Computed values

PBEsol gives Ba1 Cu1 La1 S2 Te1 in No. 63 a hole effective mass m$_h$* harmonically averaged over directions of 0.517 m_e and a frequency of the highest optical mode at Γ in the computed cell of 265.9 cm^-1. PBEsol predicts that Cd5 In2 S8 in No. 119 has a hole effective mass m$_h$* harmonically averaged over directions of 0.435 m_e, a modulus of rigidity (Hill average) of 16.99 GPa, a Hill Young's modulus E$_H$ of 45.27 GPa, a single-crystal elastic constant C11 of 69.84 GPa, a single-crystal elastic constant C12 of 24.35 GPa and a single-crystal elastic constant C13 of 39.63 GPa. LDA gives MgAg2SiS4 in I-4 a hole effective mass m$_h$* harmonically averaged over directions of 1.075 m_e. AM05 gives S2 Se1 Y2 in No. 15 (remark: doubtful) a hole effective mass m$_h$* harmonically averaged over directions of 0.746 m_e. vdW-DF2 predicts that Al3 N1 P2 in No. 44 has a hole effective mass m$_h$* harmonically averaged over directions of 0.555 m_e, a modulus of rigidity (Hill average) of 64.07 GPa, a Hill Young's modulus E$_H$ of 156.7 GPa, a VRH Poisson's ratio of 0.223 and a hardness (Vickers, empirical estimate) of 9.675 GPa. optB86b-vdW predicts that KGeO6I in P312 (remark: doubtful) has a hole effective mass m$_h$* harmonically averaged over directions of 5.320 m_e. PBEsol predicts that Mg1 O8 Sc4 Zn1 in No. 160 (remark: doubtful: two programs disagree under PBEsol) has a hole effective mass m$_h$* harmonically averaged over directions of 8.342 m_e. PBEsol gives ordered BaS$_{0.25}$Se$_{0.75}$ in No. 47 a hole effective mass m$_h$* harmonically averaged over directions of 0.479 m_e, a modulus of rigidity (Hill average) of 23.53 GPa, a Hill Young's modulus E$_H$ of 59.40 GPa, a VRH Poisson's ratio of 0.262, a polycrystalline longitudinal elastic wave velocity v$_l$ of 3.838 km/s and a transverse wave speed c$_T$ in a polycrystalline solid of 2.179 km/s. r2SCAN+D3(BJ) gives GeBiSe3 in R-3 a hole effective mass m$_h$* harmonically averaged over directions of 0.431 m_e. r²SCAN gives Ge1 Mg2 P4 Si1 in No. 82 a hole effective mass m$_h$* harmonically averaged over directions of 0.359 m_e. PBEsol gives Cs1 Cu3 Se2 in No. 164 a hole effective mass m$_h$* harmonically averaged over directions of 0.546 m_e, a modulus of rigidity (Hill average) of 9.48 GPa, a Hill Young's modulus E$_H$ of 24.34 GPa, a single-crystal elastic constant C11 of 36.98 GPa and a single-crystal elastic constant C12 of 11.20 GPa. SCAN+rVV10 gives Be1 Br4 Li2 in No. 121 (remark: doubtful) a hole effective mass m$_h$* harmonically averaged over directions of 2.345 m_e. PBEsol gives Ca2 S3 Sn1 in No. 71 a hole effective mass m$_h$* harmonically averaged over directions of 0.276 m_e, a modulus of rigidity (Hill average) of 35.12 GPa, a Hill Young's modulus E$_H$ of 88.50 GPa, a frequency of the highest optical mode at Γ in the computed cell of 245.8 cm^-1, a VRH Poisson's ratio of 0.260 and a polycrystalline longitudinal elastic wave velocity v$_l$ of 5.526 km/s. r2SCAN+rVV10 predicts that F2 O1 Sc2 Se1 in No. 166 has a hole effective mass m$_h$* harmonically averaged over directions of 0.668 m_e. LDA gives As1 Ca4 P2 Rb1 in No. 123 a hole effective mass m$_h$* harmonically averaged over directions of 0.399 m_e. PBEsol gives Ba1 Cl4 F2 Si1 in No. 139 (remark: doubtful) a hole effective mass m$_h$* harmonically averaged over directions of 2.625 m_e.